Crystal  System  Functional  Remark  Initial-state O 1s core-level binding energy shift relative to the O average in the defect-free film [eV]  Initial-state ΔBE(O 1s) vs. the same atom without the defect [eV]
InGaZnO4 quenched into the amorphous state at 3 K ps⁻¹  O atom (of a hydroxyl; neighbours Ga at 1.92 Å (which has 5 O), In at 2.18 Å (5 O); H at 0.971 Å; 0.97 Å from the defect) at interstitial H (charge -1; as a hydroxyl; nearest metals Ga at 2.4 Å, In at 2.7 Å, Ga at 2.7 Å, In at 2.9 Å and Ga at 3.2 Å)  r2SCAN meta-GGA  not checked against measurements; a learned potential made the glass; it may ionize in a larger cell; metals trap two of the electrons, and in HSE06 such forms are almost never as stable as charge +1; without the cell's charged background, about 0.2 eV higher per unit of positive charge; with the core hole its sign may differ  0.43  0.62
amorphous InGaO_x (In/Ga = 1/2)  O atom (bonded to 2 In and 1 Ga; to 2 In and 2 Ga without the defect; 3.64 Å from the defect) at an O vacancy (charge 0; the missing O was bonded to 2 In and 1 Ga; nearest metals Ga at 1.6 Å, In at 1.9 Å, In at 2.4 Å, Ga at 3.0 Å and Ga at 3.4 Å)  r2SCAN meta-GGA  not checked against measurements; a learned potential made the glass; with the core hole its sign may differ  -0.71  -0.20
non-crystalline In–Ga–Zn oxide with [In]:[Ga]:[Zn] = 2:1:2  O atom (neighbours Ga at 1.85 Å (which has 4 O), Zn at 1.92 Å (4 O), Zn at 2.15 Å (4 O), Zn at 2.19 Å (4 O); 3.6 Å from the defect) at an O vacancy holding one H (charge -1; as H on metal; the missing O was bonded to 1 In, 1 Ga and 1 Zn; nearest metals Ga at 1.8 Å, Zn at 2.0 Å, In at 2.5 Å, Zn at 3.0 Å and Zn at 3.3 Å)  r2SCAN meta-GGA  not checked against measurements; a learned potential made the glass; it may ionize in a larger cell; metals trap two of the electrons, and in HSE06 such forms are almost never as stable as charge +1; includes a lasting rearrangement of the glass; without the cell's charged background, about 0.2 eV higher per unit of positive charge; with the core hole its sign may differ  0.57  0.72
non-crystalline In–Ga–Zn oxide with [In]:[Ga]:[Zn] = 1:1:4  O atom (bonded to 2 Ga and 1 Zn; 2.84 Å from the defect) at interstitial H (charge -1; as a hydroxyl; nearest metals Zn at 2.5 Å, In at 2.5 Å, Zn at 2.6 Å, Zn at 2.6 Å and In at 2.7 Å)  r2SCAN meta-GGA  not checked against measurements; a learned potential made the glass; it may ionize in a larger cell; metals trap two of the electrons, and in HSE06 such forms are almost never as stable as charge +1; includes a lasting rearrangement of the glass; without the cell's charged background, about 0.2 eV higher per unit of positive charge; with the core hole its sign may differ  -0.02  -0.02